Simulation summary

We ran r2SCAN+rVV10 on C₁₆H₁₆Cl₄N₂O₆U in P1̄ and found that its EFG tensor eigenvalue Vzz for N is 1.61 ×10²¹ V/m², its N-site field-gradient asymmetry parameter is 0.57, its modulus of the nitrogen nuclear quadrupole coupling e²Qq/h is 0.797 MHz, its maximum nitrogen nuclear quadrupole resonance (NQR) frequency is 0.711 MHz, its EFG tensor eigenvalue Vzz for U is 75.0 ×10²¹ V/m² and its U-site field-gradient asymmetry parameter is 0.20.
We ran r²SCAN on Cu6Zn8Ge in R-3 and found that its EFG tensor eigenvalue Vzz for Cu is -1.62 ×10²¹ V/m², its Cu-site field-gradient asymmetry parameter is 0.28, its modulus of the copper nuclear quadrupole coupling e²Qq/h is 8.64 MHz, its maximum copper nuclear quadrupole resonance (NQR) frequency is 4.38 MHz, its EFG tensor eigenvalue Vzz for Ge is 14.3 ×10²¹ V/m² and its Ge-site field-gradient asymmetry parameter is 0.00.